{"formula": "rhombohedral CuIn₄S₈Sn", "sg": "R3m", "xc": "r²SCAN", "rms displacement of S along c at 298 K [angstrom]": 0.105, "rms displacement of S perpendicular to c at 298 K [angstrom]": 0.100}
{"formula": "monoclinic I₄PbSr₄", "sg": "C2/m", "xc": "r²SCAN+rVV10", "root-mean-square displacement of strontium atoms along a at 298 K [angstrom]": 0.145, "b-axis RMS displacement of Sr at 298 K [angstrom]": 0.132, "rms displacement of Sr along c at 298 K [angstrom]": 0.140, "root-mean-square displacement of lead atoms along a at 298 K [angstrom]": 0.135, "b-axis RMS displacement of Pb at 298 K [angstrom]": 0.115, "rms displacement of Pb along c at 298 K [angstrom]": 0.126}
{"formula": "trigonal AsMnO₆Zn", "sg": "P3̄1c", "xc": "r²SCAN+U", "rms displacement of O along c at 298 K [angstrom]": 0.083, "rms displacement of O perpendicular to c at 298 K [angstrom]": 0.075}
{"formula": "tetragonal Co₄Ni", "sg": "I4/m", "xc": "r²SCAN", "rms displacement of Co along c at 298 K [angstrom]": 0.068, "rms displacement of Co perpendicular to c at 298 K [angstrom]": 0.071, "rms displacement of Ni along c at 298 K [angstrom]": 0.069, "rms displacement of Ni perpendicular to c at 298 K [angstrom]": 0.070}
{"formula": "long-period superstructure epsilon-Cu₃Sn", "xc": "r²SCAN", "root-mean-square displacement of copper atoms along a at 298 K [angstrom]": 0.108, "b-axis RMS displacement of Cu at 298 K [angstrom]": 0.111, "rms displacement of Cu along c at 298 K [angstrom]": 0.091, "root-mean-square displacement of tin atoms along a at 298 K [angstrom]": 0.083, "b-axis RMS displacement of Sn at 298 K [angstrom]": 0.087, "rms displacement of Sn along c at 298 K [angstrom]": 0.088}
{"formula": "trigonal CDy₂N₂O₂", "sg": "P3̄m1", "xc": "r²SCAN", "rms displacement of N along c at 298 K [angstrom]": 0.074, "rms displacement of N perpendicular to c at 298 K [angstrom]": 0.109}
{"formula": "NiCrTiS4", "sg": "Imma", "xc": "r²SCAN", "root-mean-square displacement of titanium atoms along a at 298 K [angstrom]": 0.110, "b-axis RMS displacement of Ti at 298 K [angstrom]": 0.088, "rms displacement of Ti along c at 298 K [angstrom]": 0.100, "root-mean-square displacement of sulfur atoms along a at 298 K [angstrom]": 0.080, "b-axis RMS displacement of S at 298 K [angstrom]": 0.078, "rms displacement of S along c at 298 K [angstrom]": 0.084}
{"formula": "Ru4Al3B2", "sg": "P4/mmm", "xc": "r²SCAN", "rms displacement of Ru along c at 298 K [angstrom]": 0.051, "rms displacement of Ru perpendicular to c at 298 K [angstrom]": 0.055, "rms displacement of Al along c at 298 K [angstrom]": 0.069, "rms displacement of Al perpendicular to c at 298 K [angstrom]": 0.066, "rms displacement of B along c at 298 K [angstrom]": 0.065, "rms displacement of B perpendicular to c at 298 K [angstrom]": 0.073}
{"formula": "triclinic LiO₉P₃Pb", "sg": "P1̄", "xc": "r²SCAN", "root-mean-square displacement of phosphorus atoms along a at 298 K [angstrom]": 0.077, "b-axis RMS displacement of P at 298 K [angstrom]": 0.092, "rms displacement of P along c at 298 K [angstrom]": 0.090, "root-mean-square displacement of oxygen atoms along a at 298 K [angstrom]": 0.109, "b-axis RMS displacement of O at 298 K [angstrom]": 0.122, "rms displacement of O along c at 298 K [angstrom]": 0.116}
{"formula": "hexagonal Cl₉Cs₃V₂", "sg": "P6₃/mmc", "xc": "r²SCAN+U+rVV10", "rms displacement of Cs along c at 298 K [angstrom]": 0.163, "rms displacement of Cs perpendicular to c at 298 K [angstrom]": 0.153, "rms displacement of V along c at 298 K [angstrom]": 0.127, "rms displacement of V perpendicular to c at 298 K [angstrom]": 0.130, "rms displacement of Cl along c at 298 K [angstrom]": 0.153, "rms displacement of Cl perpendicular to c at 298 K [angstrom]": 0.148}
{"formula": "rhombohedral NaS₂Sm", "sg": "R3̄m", "xc": "r²SCAN", "rms displacement of Na along c at 298 K [angstrom]": 0.125, "rms displacement of Na perpendicular to c at 298 K [angstrom]": 0.141, "rms displacement of Sm along c at 298 K [angstrom]": 0.102, "rms displacement of Sm perpendicular to c at 298 K [angstrom]": 0.080, "rms displacement of S along c at 298 K [angstrom]": 0.096, "rms displacement of S perpendicular to c at 298 K [angstrom]": 0.090}
{"formula": "trigonal MgMnO₆Te", "sg": "P3̄1c", "xc": "r²SCAN+U", "rms displacement of O along c at 298 K [angstrom]": 0.074, "rms displacement of O perpendicular to c at 298 K [angstrom]": 0.070}